First-principles data

With PBEsol, we obtain for AlN (aluminum nitride) [Fm$\bar{3}$m, cubic] a static dielectric constant ε$_0$ of 17.3. In the lab, AlN (P63mc) shows a static permittivity of 9.
Calculations on BaSrZrSnO6 [P4/mmm] with PBEsol yield a calculated E$_{gap}$ of 1.97 eV.
Calculations on RuGe [Pm$\bar{3}$m, cubic] with LDA yield a crystallographic density D$_x$ of 10.87 g/cm³, an average nearest-neighbor distance of 2.583 Å, a unit-cell parameter a of 2.983 Å and a mean distance between the germanium site and the 8 closest atoms of 2.583 Å.
Calculations on ZrNb$_5$N$_6$ [R32, rhombohedral] (external pressure of 1.5 GPa) with PBEsol yield an average DOS within approximately ±0.4 eV of the Fermi level of 0.280 states/eV per atom.
Calculations on AuBi$_3$ [P4/mmm, tetragonal] with rSCAN yield an average DOS within approximately ±0.2 eV of the Fermi level of 0.439 states/eV per atom.
Calculations on GeSi$_7$C$_8$ [P3m1, trigonal] with PBE yield a harmonic mean of the directional hole effective masses of 0.619 mₑ.
Calculations on BaCa$_2$Ti$_3$O$_9$ [Cmmm, orthorhombic] with r2SCAN yield a unit-cell parameter a of 5.537 Å, a b-axis lattice constant of 16.54 Å, a length of lattice vector c of 3.904 Å, a crystallographic density D$_x$ of 4.693 g/cm³, an average nearest-neighbor distance of 2.093 Å and a shortest O–neighbor distance in the first coordination shell of 1.924 Å.
Calculations on Sn$_5$S$_8$Se$_2$ [P3m1, trigonal] with PBE+D3(BJ) yield a unit-cell parameter a of 3.698 Å, a length of lattice vector c of 29.16 Å, a crystallographic density D$_x$ of 4.847 g/cm³ and an average nearest-neighbor distance of 2.603 Å.